{"formula": "formation of [Ge(HPO4)(OH)3]⁻ from aqueous [Ge(H2PO4)(OH)3(H2O)] with release of H2O and H⁺", "case": "ligand, in any protonation state: phosphate", "xc": "PBE0-D3(BJ)/SMD//B3LYP-D4 with 12 explicit outer waters", "remark": "the same calculation in ωB97M-V/SMD missed its lab check; the method's mean absolute error on like measurements is 2.2 log units", "acid dissociation exponent at 25 °C": 1.8}
{"formula": "clean W(110) surface", "case": "reaction Mo(C6H6)2 → C12H11Mo* + H* (by C-H scission) at a full inhibitor layer of aniline (bound by aniline → C6H6N* + ½ H2; 2.0 per nm²), less one molecule per cell,, 1.48 nm² cell", "xc": "r2SCAN+rVV10", "remark": "not checked against measurements; a structure isn't fully relaxed; an unconfirmed saddle", "ΔE‡ relative to the separated reactants [eV]": -3.99, "transition-state energy difference between the inhibited and uninhibited surfaces (inhibited − uninhibited, each at its best site) [eV]": -0.14}
{"formula": "reaction PbF4(g) → PbF3(g) + F(g)", "xc": "r2SCAN-D4//ωB97X-D3(BJ)", "remark": "not checked against measurements", "bond strength (BDE, 0 K) [eV]": 2.94}
{"formula": "amorphous InGaZnO4", "case": "O atom (bonded to 2 In and 1 Zn at 1.89 to 2.19 Å), defect-free, quenched sample 6", "xc": "r2SCAN with semicore states", "remark": "such values missed their lab check; a learned potential made the glass", "¹⁷O quadrupole coupling constant (C_Q) [MHz]": 5.70}